formula, space group, method, result
LaCu2AsN, Cmcm, r2SCAN, magnitude of e²qQ/h at the Cu site 26.4 MHz; highest nuclear quadrupole resonance frequency of copper 13.2 MHz; EFG tensor eigenvalue Vzz for As -9.56 ×10²¹ V/m²; arsenic electric field gradient (EFG) asymmetry parameter 0.60; magnitude of e²qQ/h at the As site 71.9 MHz; highest nuclear quadrupole resonance frequency of arsenic 38.0 MHz
MgInSn, I4mm, r2SCAN, magnitude of e²qQ/h at the In site 11.7 MHz; highest nuclear quadrupole resonance frequency of indium 1.95 MHz; EFG tensor eigenvalue Vzz for Sn -4.98 ×10²¹ V/m²; tin electric field gradient (EFG) asymmetry parameter 0.00
C7H6CuN4, Cmcm, r2SCAN+rVV10, magnitude of e²qQ/h at the N site 3.20 MHz; highest nuclear quadrupole resonance frequency of nitrogen 2.64 MHz
La4GeP2S, P2/m, r2SCAN+rVV10, magnitude of e²qQ/h at the S site 1.72 MHz; highest nuclear quadrupole resonance frequency of sulfur 0.865 MHz
Y3RuIn3Ge2, P-62m, r2SCAN, magnitude of e²qQ/h at the Ge site 36.8 MHz; highest nuclear quadrupole resonance frequency of germanium 6.13 MHz
CsNa2AgCl4, Cmcm, r2SCAN+rVV10, magnitude of e²qQ/h at the Na site 1.16 MHz; highest nuclear quadrupole resonance frequency of sodium 0.582 MHz; EFG tensor eigenvalue Vzz for Ag -2.03 ×10²¹ V/m²; silver electric field gradient (EFG) asymmetry parameter 0.48
VCrC, P21212, r2SCAN, magnitude of e²qQ/h at the Cr site 13.5 MHz; highest nuclear quadrupole resonance frequency of chromium 7.12 MHz
La2Zn4InGa3, P-4m2, r2SCAN, magnitude of e²qQ/h at the In site 247 MHz; highest nuclear quadrupole resonance frequency of indium 41.2 MHz
Zn3AsIBr2, Pm, r2SCAN+rVV10, magnitude of e²qQ/h at the I site 445 MHz; highest nuclear quadrupole resonance frequency of iodine 133 MHz
Cs2HgI2F2, I4/mmm, r2SCAN+rVV10, magnitude of e²qQ/h at the I site 930 MHz; highest nuclear quadrupole resonance frequency of iodine 279 MHz; EFG tensor eigenvalue Vzz for F 6.71 ×10²¹ V/m²; fluorine electric field gradient (EFG) asymmetry parameter 0.23
HfPdAu, P4/nmm, r2SCAN, magnitude of e²qQ/h at the Pd site 90.3 MHz; highest nuclear quadrupole resonance frequency of palladium 27.1 MHz
LaCo2Ga, Pmma, r2SCAN, magnitude of e²qQ/h at the Ga site 11.5 MHz; highest nuclear quadrupole resonance frequency of gallium 6.03 MHz
HfZrRh, P4/nmm, r2SCAN, magnitude of e²qQ/h at the Zr site 11.7 MHz; highest nuclear quadrupole resonance frequency of zirconium 3.52 MHz; EFG tensor eigenvalue Vzz for Rh -2.00 ×10²¹ V/m²; rhodium electric field gradient (EFG) asymmetry parameter 0.00
Ba3GaS4Br, Pnma, r2SCAN+rVV10, magnitude of e²qQ/h at the Br site 32.9 MHz; highest nuclear quadrupole resonance frequency of bromine 18.4 MHz
Ca2Pt3CuSb4, P-4m2, r2SCAN, magnitude of e²qQ/h at the Cu site 4.96 MHz; highest nuclear quadrupole resonance frequency of copper 2.48 MHz
BaZrI6, C2/m, r2SCAN+rVV10, magnitude of e²qQ/h at the Zr site 3.55 MHz; highest nuclear quadrupole resonance frequency of zirconium 1.01 MHz
NbMnAs, Pnma, r2SCAN, magnitude of e²qQ/h at the Mn site 21.8 MHz; highest nuclear quadrupole resonance frequency of manganese 6.12 MHz; EFG tensor eigenvalue Vzz for As -2.71 ×10²¹ V/m²; arsenic electric field gradient (EFG) asymmetry parameter 0.98; magnitude of e²qQ/h at the As site 20.4 MHz; highest nuclear quadrupole resonance frequency of arsenic 11.7 MHz
Cs2HgIn2Cl6, P-1, r2SCAN+rVV10, magnitude of e²qQ/h at the In site 292 MHz; highest nuclear quadrupole resonance frequency of indium 48.4 MHz
ScMg2, I4/mmm, r2SCAN, magnitude of e²qQ/h at the Mg site 1.12 MHz; highest nuclear quadrupole resonance frequency of magnesium 0.337 MHz
Sr2Ag5In4, Fmmm, r2SCAN, magnitude of e²qQ/h at the In site 215 MHz; highest nuclear quadrupole resonance frequency of indium 35.7 MHz
LaThN2I, P21/m, r2SCAN+rVV10, magnitude of e²qQ/h at the Th site 3394 MHz; highest nuclear quadrupole resonance frequency of thorium 1017 MHz; EFG tensor eigenvalue Vzz for I 6.17 ×10²¹ V/m²; iodine electric field gradient (EFG) asymmetry parameter 0.60; magnitude of e²qQ/h at the I site 103 MHz; highest nuclear quadrupole resonance frequency of iodine 29.0 MHz
Sc4Zn2GaAl, R-3m, r2SCAN, magnitude of e²qQ/h at the Ga site 0.346 MHz; highest nuclear quadrupole resonance frequency of gallium 0.173 MHz; EFG tensor eigenvalue Vzz for Al -0.08 ×10²¹ V/m²; aluminum electric field gradient (EFG) asymmetry parameter 0.00; magnitude of e²qQ/h at the Al site 0.281 MHz; highest nuclear quadrupole resonance frequency of aluminum 0.084 MHz
CrTh2N3, Immm, r2SCAN, magnitude of e²qQ/h at the Th site 1186 MHz; highest nuclear quadrupole resonance frequency of thorium 355 MHz
Au8InGe2, C2/m, r2SCAN, magnitude of e²qQ/h at the Ge site 13.8 MHz; highest nuclear quadrupole resonance frequency of germanium 2.26 MHz